Q: What does MACE-MPA-0+D3(BJ) (machine-learned potential) give for InGa3TeSe3 (Cm)?
A: The shear modulus (VRH average) is 18.63 GPa, the VRH-averaged elastic modulus E is 46.80 GPa and the Poisson's ratio (Hill) is 0.256.

Q: What does GGA-PBEsol give for the (10-11) facet of YAlSi2 (P-3m1) (10.1 Å thick)?
A: The surface energy γ is 1.53 J/m².

Task: estimate the HLE17 result for BeAg2SiTe3Se (P1) (remark: doubtful).
Answer: electron effective mass 0.20 m_0

Task: estimate the PET-OMat-S (machine-learned potential) result for Mn4FeNi5 (P4/mmm) (remark: without LO-TO splitting).
Answer: highest Γ-point phonon frequency 256 1/cm

Q: What does GGA-PBEsol give for Ba2LaRuS3O3 (Fmm2)?
A: The net magnetization is 0.20 μ_B/atom.

Q: What does GGA-PBEsol give for Sr6Cu5AgZn6 (P-6)?
A: The calculated energy gap is 0.00 eV.

Q: What does r2SCAN+D3(BJ)-ATM give for the (100) surface of BaAgGa3 (I4mm) (9.0 Å film) (remark: doubtful)?
A: The density of states within about 0.2 eV of the Fermi energy is 0.574 states/eV per atom.

Task: estimate the GGA-PBEsol result for MgGaAlSe2STe (P1) (remark: doubtful: two programs disagree under PBEsol).
Answer: directional harmonic mean hole mass ⟨1/mh*⟩⁻¹ 1.091 m_0

Task: estimate the HSE06+D3(BJ) result for ordered GaSe0.5S0.5 (Pm).
Answer: calculated minimum direct band gap 2.109 eV and directional harmonic mean hole mass ⟨1/mh*⟩⁻¹ 0.405 m_0

Q: What does r2SCAN+D3(BJ) give for Pt2PdTe6 (P-31m)?
A: The density of states within about 0.4 eV of the Fermi energy is 0.363 states/eV per atom.

Q: What does MACE-MPA-0 (machine-learned potential) give for the (110) surface of MgNi2Ga (P4/mmm) (8.3 Å film)?
A: The surface energy γ is 1.13 J/m².

Task: estimate the HSE result for the (11-20) surface of CuAlF6 (R-3) (4.8 Å film).
Answer: VBM depth below vacuum 11.49 eV

Task: estimate the r2SCAN+SOC result for Ti3VC2Sb2 (P3m1).
Answer: density of states within about 0.2 eV of the Fermi energy 0.480 states/eV per atom

Task: estimate the r²SCAN result for a neutral Ar interstitial in MgIn9Ga2 (P4/mmm) (24-atom cell, from the pure elements) (remark: doubtful: it includes the strain energy of another functional's geometry).
Answer: formation enthalpy 1.26 eV

Q: What does r²SCAN give for Zr4IrPt (P4/mcc)?
A: The lattice parameter a is 6.581 Å and the unit-cell parameter c is 5.609 Å.

Task: estimate the vdW-DF3-opt2 result for a sheet of AlPSe3 (R3) (2 layers thick).
Answer: electron effective mass 0.21 m_0

Task: estimate the r²SCAN result for In-site As in α′-Ag3In (Pm-3m) (1 out of 8).
Answer: lattice parameter a 4.184 Å, average distance from the dopant site to its 12 nearest neighbors 2.949 Å and lattice volume change on a per-atom basis -0.084 %

Task: estimate the r²SCAN result for Pd-site Li in Sr2Pd (I4/mmm) (1 out of 9).
Answer: density of states within about 0.4 eV of the Fermi energy 0.670 states/eV per atom

Task: estimate the rev-vdW-DF2 result for SbP3 (R3m).
Answer: density of states within about 0.4 eV of the Fermi energy 0.217 states/eV per atom

Task: estimate the GGA-PBEsol result for Hf2FePdSb2 (I-42d).
Answer: shear modulus (VRH average) 70.89 GPa, VRH-averaged elastic modulus E 183.2 GPa, elastic constant C11 237.6 GPa, elastic constant C12 103.7 GPa, elastic constant C13 97.36 GPa and elastic constant C33 249.2 GPa

Q: What does HSE give for the (110) facet of MgSc2Pd3 (P4/mmm) (9.3 Å thick) (remark: doubtful: it includes the strain energy of another functional's geometry)?
A: The surface energy γ is 1.24 J/m².

Q: What does SevenNet-0 (machine-learned potential) give for In-site Zn (site 3 of 5) in In5AlN5As (P1) (1 out of 10)?
A: The energy of substitution is 0.35 eV.

Q: What does LDA give for Sc-site Lu in ScNi2Ag (P4/mmm) (x_Lu = 12.5%) (remark: doubtful: differences from other cells or methods may come from unequal k-meshes, smearings or other settings)?
A: The density of states within about 0.4 eV of the Fermi energy is 0.407 states/eV per atom.

Q: What does GGA-PBEsol give for Ti4GeC2P (P-6m2)?
A: The density of states within about 0.4 eV of the Fermi energy is 0.416 states/eV per atom.